Calculated properties

Formula; Space group; Theory; Result
VAlY2O7; Cm, monoclinic; PET-OMat-S+D3(BJ) (machine-learned potential); "polycrystalline shear modulus in the Voigt-Reuss-Hill approximation 39.87 GPa; Hill Young's modulus EH 107.5 GPa; Hill-averaged Poisson ratio 0.348; polycrystalline longitudinal elastic wave velocity vl 6.597 km s⁻¹; transverse acoustic velocity vT in polycrystalline form 3.189 km s⁻¹; Debye temperature derived from elastic moduli 441.1 K"
Ni2Ag3Cu11; P3m1; EAM (force field); "polycrystalline shear modulus in the Voigt-Reuss-Hill approximation 26.18 GPa; Hill Young's modulus EH 73.12 GPa; c11 144.3 GPa; c12 106.2 GPa; c13 86.24 GPa; c33 222.5 GPa"